Computed values

* orthorhombic Nb₂P₃ (Cmcm): r2SCAN meta-GGA heat of formation -0.57 eV per atom
* orthorhombic Zr₂CrHf₂Mn (Cmcm): HISS (remark: doubtful: it relaxed to a cell whose proportions differ from the given one's by over 8%) calculated band gap Eg 0.00 eV
* monoclinic ordered Ba₀.₅Ca₀.₅RhO₄ (C2): HSE06 hybrid DFT net spin moment 0.17 μB/atom
* tetragonal BaIrPb (P4/nmm): r2SCAN meta-GGA electronic DOS in a window of about ±0.2 eV centered on the Fermi energy 0.700 states/eV per atom
* rhombohedral ordered ZnIn₁.₅Al₀.₅O₄ (R3̄m): SevenNet-l3i5+D3(BJ) (machine-learned potential) B0 157 GPa
* trigonal WNb₂S₂Te₄ (P3m1): rev-vdW-DF2 heat of formation -0.48 eV per atom
* monoclinic C₁₀H₁₂N₂ (P2₁/c), under 1.5 GPa: GW (G₀W₀@r²SCAN) calculated band gap Eg 6.22 eV
* CaS2C2O6Br6 (R-3): LC-ωPBE calculated smallest valence-to-conduction band gap at the same k-point 10.59 eV
* hexagonal Au₂AgCu₂In (P6̄m2): AM05 (remark: doubtful: it includes the strain energy of another functional's geometry) heat of formation 0.00 eV per atom
* InGaZnO4 (R3m), -3% biaxial strain in the (11-20) plane: BLYP E(ε) − E(0) 15.50 meV per atom, average in-plane stress (σxx + σyy)/2 (tensile > 0) -6.465 GPa
* orthorhombic ordered Ta₀.₅Nb₀.₅Al₃ (Cmmm): r2SCAN meta-GGA atomic volume 15.7 A^3/atom
* orthorhombic Ti₅C₆ (Cmmm): MACE-MPA-0 (machine-learned potential) heat of formation -0.22 eV per atom
* cubic CuSn₂ (Fm3̄m): rSCAN (remark: doubtful) electronic DOS in a window of about ±0.2 eV centered on the Fermi energy 0.452 states/eV per atom, mean Fermi velocity ⟨vF⟩ 11.48 10⁵ m/s
* cubic LiAu₂Al (Fm3̄m): PET-OMAD-S (machine-learned potential) B0 103 GPa
* monoclinic PtAgO₂ (P2/m): r2SCAN meta-GGA Voigt–Reuss–Hill shear modulus 36.11 GPa, Young's modulus (Voigt–Reuss–Hill average) 99.80 GPa, isotropic Poisson ratio (VRH) 0.382, isotropic aggregate VP 4.308 km s⁻¹, S-wave velocity of the polycrystalline material 1.882 km s⁻¹
* SrMnWO6 (P312): SCAN+rVV10 reciprocal of the direction-averaged inverse hole effective mass 1.933 m0, largest local magnetic moment (spin contribution) 2.728 μ_B
* orthorhombic Ce₅P₄S (Immm): PET-OMat-S (machine-learned potential) atomic volume 24.1 A^3/atom
* orthorhombic InAl₄P₄N (Imm2): GFN1-xTB (tight binding) ΘD (elastic) 402.5 K
* tetragonal Hf₂NiRh (P4/mmm): HSE06 hybrid DFT (remark: doubtful) mean Fermi velocity ⟨vF⟩ 6.844 10⁵ m/s
* trigonal TlSnSbBr₆ (P312): r2SCAN meta-GGA atomic volume 38.2 A^3/atom
* rhombohedral Na₂ZrSeO₆ (R3̄), ε_biax = -2% in the (0001) plane: DFT (PBEsol) E(ε) − E(0) 9.005 meV per atom, average in-plane stress (σxx + σyy)/2 (tensile > 0) -6.312 GPa
* orthorhombic C₈O₄S₂ (Pnnm): rVV10 lowest zone-centre optic mode frequency (negative when imaginary) 35.00 cm^-1
* orthorhombic Sr₄AuAg₃ (Pmm2): r²SCAN+rVV10 calculated band gap Eg 0.00 eV
* CdHgSeTe (Pmm2), +1% biaxial strain in the (010) plane: r2SCAN meta-GGA E(ε) − E(0) 1.229 meV per atom, average in-plane stress (σxx + σyy)/2 (tensile > 0) 0.667 GPa
* CoNi3GeSi3 (R3), -1.5% biaxial strain in the (0001) plane: r2SCAN meta-GGA electronic DOS in a window of about ±0.2 eV centered on the Fermi energy 0.318 states/eV per atom, E(ε) − E(0) 5.218 meV per atom, average in-plane stress (σxx + σyy)/2 (tensile > 0) -5.033 GPa
* rocksalt HgO (Fm3̄m), under 12 GPa: r2SCAN meta-GGA electronic DOS in a window of about ±0.2 eV centered on the Fermi energy 0.341 states/eV per atom, mean Fermi velocity ⟨vF⟩ 3.223 10⁵ m/s
* La3SnN2 (I4/mmm): WC electronic DOS in a window of about ±0.2 eV centered on the Fermi energy 0.606 states/eV per atom
* orthorhombic PbSiOSe₂ (P2₁2₁2₁): SOGGA heat of formation -1.11 eV per atom
* rutile-type PdF₂ (P4₂/mnm): DFT-LDA (remark: doubtful: a missing or small moment may come from starting with too little spin, or none) electronic DOS in a window of about ±0.2 eV centered on the Fermi energy 0.754 states/eV per atom
* cubic Tl₃PoF (Pm3̄m): PET-MAD-S 1.6 (machine-learned potential) B0 28 GPa
* C14H22CuN4 (P-1): PBEsol+SOC largest local magnetic moment (spin contribution) 0.518 μ_B, largest single-atom μ_orb (magnitude) 0.023 μ_B
* rhombohedral COTe (R3m): HSE06+D3 me* 1.14 m0